r2SCAN+rVV10 predicts that Mo(CO)6 adsorbed on bare Pt(111) (1.07 nm² cell) (remark: a lower, reacted state exists; its electronic state is in doubt) has an adsorption-induced change in cell dipole moment, positive with the positive end outward of 0.08 e Å, a work-function shift on adsorption of -0.14 eV, a zero-point energy correction to the adsorption energy of 0.00 eV and a molar entropy of adsorption (harmonic) at 250 °C and 1 bar of -206 J/(mol K).

r2SCAN+rVV10 gives trihydrido(trimethylamine)aluminium adsorbed on amorphous Si3N4 with 4.3 NH2 and 4.3 NH per nm² (1.16 nm² cell) (remark: one patch of a glass that a learned potential made; the slab has a lower form) an adsorption-induced change in cell dipole moment, positive with the positive end outward of -0.05 e Å, a zero-point energy correction to the adsorption energy of 0.07 eV and a molar entropy of adsorption (harmonic) at 250 °C and 1 bar of -179 J/(mol K).

r2SCAN+rVV10 predicts that H2 adsorbed on amorphous SiO2 with 4.1 OH per nm², carrying the product of O-H* + Ru(tmm)(CO)3 → O-Ru(CO)3(tmm·H)* (1.45 nm² cell) (remark: one patch of a glass that a learned potential made; the slab has a lower form) has an adsorption-induced change in cell dipole moment, positive with the positive end outward of -0.01 e Å, a zero-point energy correction to the adsorption energy of 0.07 eV and a molar entropy of adsorption (harmonic) at 250 °C and 1 bar of -83 J/(mol K).

r2SCAN+rVV10 predicts that tetrakis(dimethylamido)molybdenum adsorbed on Si(100)-(2×1):H with one H per dimer atom (1.18 nm² periodic slab model) (remark: an electron probably moves on adsorption) has an adsorption-induced change in cell dipole moment, positive with the positive end outward of 0.59 e Å, a zero-point energy correction to the adsorption energy of 0.04 eV and a molar entropy of adsorption (harmonic) at 250 °C and 1 bar of -197 J/(mol K).

r2SCAN+rVV10 gives bis(acetylacetonato)dicarbonylruthenium adsorbed on AlN(0001), with NH2 on three in four of the top Al atoms and NH3 on the rest (1.00 nm² cell) (remark: crowded by its periodic images; the polar slab has an unscreened field) an adsorption-induced change in cell dipole moment, positive with the positive end outward of 0.00 e Å, a zero-point energy correction to the adsorption energy of 0.02 eV and a molar entropy of adsorption (harmonic) at 250 °C and 1 bar of -217 J/(mol K).

r2SCAN+rVV10 predicts that N,N-dimethylaniline adsorbed on TiN(100) (clean surface) (1.16 nm² periodic slab model) has an adsorption-induced change in cell dipole moment, positive with the positive end outward of 0.33 e Å, a work-function shift on adsorption of -0.53 eV, a zero-point energy correction to the adsorption energy of 0.03 eV and a molar entropy of adsorption (harmonic) at 250 °C and 1 bar of -200 J/(mol K).

r2SCAN+rVV10 gives acetic acid adsorbed on OH-covered wurtzite CoO(0001) (5.7 bridging OH/nm²) as a model for the native oxide on Co (1.40 nm² periodic slab model) an adsorption-induced change in cell dipole moment, positive with the positive end outward of -0.03 e Å, a zero-point energy correction to the adsorption energy of 0.02 eV and a molar entropy of adsorption (harmonic) at 250 °C and 1 bar of -174 J/(mol K).

r2SCAN+rVV10 predicts that acetylacetone (enol) adsorbed on clean (0001) facet of Ru (1.01 nm² periodic slab model) has an adsorption-induced change in cell dipole moment, positive with the positive end outward of 0.64 e Å, a work-function shift on adsorption of -1.20 eV, a zero-point energy correction to the adsorption energy of -0.07 eV and a molar entropy of adsorption (harmonic) at 250 °C and 1 bar of -228 J/(mol K).

r2SCAN+rVV10 gives MoCl5 adsorbed on bare amorphous HfO2 (1.19 nm² cell) (remark: one patch of a glass that a learned potential made) an adsorption-induced change in cell dipole moment, positive with the positive end outward of -0.53 e Å, a zero-point energy correction to the adsorption energy of 0.04 eV and a molar entropy of adsorption (harmonic) at 250 °C and 1 bar of -203 J/(mol K).

r2SCAN+rVV10 gives (1-ethyl-1,4-cyclohexadiene)(ethylbenzene)ruthenium adsorbed on a-WO3 with 4.1 OH/nm² (W native oxide model) (1.46 nm² periodic slab model) (remark: an electron probably moves on adsorption; crowded by its periodic images; may be too low, as electrons probably enter the slab's coarsely sampled conduction band; one patch of a glass that a learned potential made; the adsorbed molecule is an ion) an adsorption-induced change in cell dipole moment, positive with the positive end outward of 1.31 e Å and a zero-point energy correction to the adsorption energy of 0.04 eV.

r2SCAN+rVV10 gives acetic acid adsorbed on amorphous RuO2 film on Ru(0001) bearing 3.8 OH/nm² (model of the native oxide on Ru) (1.57 nm² periodic slab model) (remark: one patch of a glass that a learned potential made) an adsorption-induced change in cell dipole moment, positive with the positive end outward of 0.32 e Å, a work-function shift on adsorption of -0.36 eV, a zero-point energy correction to the adsorption energy of 0.04 eV and a molar entropy of adsorption (harmonic) at 250 °C and 1 bar of -180 J/(mol K).

r2SCAN+rVV10 predicts that tetrakis(dimethylamido)hafnium adsorbed on amorphous InGaZnO4 with 6.9 OH/nm² (1.16 nm² periodic slab model) (remark: a lower, reacted state exists; one patch of a glass that a learned potential made; the slab has a lower form) has an adsorption-induced change in cell dipole moment, positive with the positive end outward of 0.23 e Å, a zero-point energy correction to the adsorption energy of 0.11 eV and a molar entropy of adsorption (harmonic) at 250 °C and 1 bar of -289 J/(mol K).

r2SCAN+rVV10 predicts that 1-hexene adsorbed on clean (110) facet of W (1.13 nm² periodic slab model) has an adsorption-induced change in cell dipole moment, positive with the positive end outward of 0.52 e Å, a work-function shift on adsorption of -0.84 eV, a zero-point energy correction to the adsorption energy of -0.10 eV and a molar entropy of adsorption (harmonic) at 250 °C and 1 bar of -211 J/(mol K).

r2SCAN+rVV10 predicts that (tert-butyl)phosphine adsorbed on amorphous Al2O3 with 7.2 OH per nm² (1.11 nm² cell) (remark: one patch of a glass that a learned potential made; the slab has a lower form) has an adsorption-induced change in cell dipole moment, positive with the positive end outward of 0.44 e Å, a zero-point energy correction to the adsorption energy of 0.06 eV and a molar entropy of adsorption (harmonic) at 250 °C and 1 bar of -172 J/(mol K).

r2SCAN+rVV10 gives aniline adsorbed on clean (111) facet of Cu (0.88 nm² periodic slab model) an adsorption-induced change in cell dipole moment, positive with the positive end outward of 0.61 e Å, a work-function shift on adsorption of -1.25 eV, a zero-point energy correction to the adsorption energy of 0.03 eV and a molar entropy of adsorption (harmonic) at 250 °C and 1 bar of -172 J/(mol K).

r2SCAN+rVV10 gives H2O adsorbed on a full inhibitor layer of aniline (bound by aniline → C6H6N* + ½ H2; 2.6 per nm²) on clean (110) facet of Mo (1.54 nm² periodic slab model) an adsorption-induced change in cell dipole moment, positive with the positive end outward of 0.26 e Å, a work-function shift on adsorption of -0.31 eV, a zero-point energy correction to the adsorption energy of 0.05 eV and a molar entropy of adsorption (harmonic) at 250 °C and 1 bar of -102 J/(mol K).